DFT results

Cr2Ca3Si3O12 garnet
functional: r2SCAN+U
density: 3.84 g/cm³
expt.: density 3.77 g/cm³ (uvarovite garnet, specific gravity of mineral)

CaNiSb (P-6m2), no spin
functional: r2SCAN meta-GGA
density: 5.36 g/cm³
E_coh per atom: 3.80 eV atom⁻¹
N(EF): 0.547 per eV per atom